We ran r2SCAN+rVV10//rev-vdW-DF2 on the reaction Mo(PhMe)2* → Mo(cyclo[C(CH2)CHCHCHCHCH])(PhMe)* + H* on Mo(110) precovered with 9.1 H per nm² (1.75 nm² cell) (remark: the same calculation in rev-vdW-DF2 missed its lab check on clean surfaces' barriers; any barrier to entering the layer is left out) and found that its transition-state level on the energy profile, with the gas-phase reactant as zero is -1.74 eV.
When Ru(CH₂CHCHCH₂)(CO)₃* → Ru(CO)₃* + CH₂CHCHCH₂* on Ru(0001) with 1.9 CH₂CHCHCH₂/nm² preadsorbed (surface cell area 1.59 nm²) is calculated with RPBE//rev-vdW-DF2, the transition-state level on the energy profile, with the gas-phase reactant as zero is -0.04 eV and the transition-state energy relative to that on the clean surface, both referenced to the gas phase is 1.27 eV.
We ran rev-vdW-DF2 on the reaction CH3CH(CH3)OH* → CH3CH(CH3)O* + H* on Rh(111) precovered with 3.0 PF3 per nm² (1.01 nm² cell) (remark: this method missed its lab check on clean surfaces' barriers; any barrier to entering the layer is left out) and found that its transition-state level on the energy profile, with the gas-phase reactant as zero is -0.12 eV.